Crystal, System, Functional, B–O bond length at the defect [angstrom], Total magnetic moment (spin contribution) [Bohr magnetons]
magnesium monoxide (MgO), "B-for-Mg substitution next to a Sc-for-Mg substitution, charge state -1, Cs symmetry", r²SCAN, 1.381, 1